Calculated properties

Formula; Case; Theory; Remark; Segregation energy from the film's middle (negative if favorable) [eV per Si]
vacuum-separated ZrO2 (101) slab containing 6 cation planes and constructed from the tetragonal structure (space group P42/nmc); indexed on a 3.6 × 3.6 × 5.2 Å cell, with 2 H2O taken up on each face, doped with 1 Si for Zr per 45 Å² cell, dopants in the outermost cation layer; r2SCAN+rVV10; this method missed its lab check; -0.677
a free-standing (110) film of 6 cation layers cut from rutile (P42/mnm) TiO2; 2×1 cell, bare, doped with 1 Si for Ti per 38 Å² cell, dopants in the second cation layer; r2SCAN+rVV10; this method missed its lab check; -0.072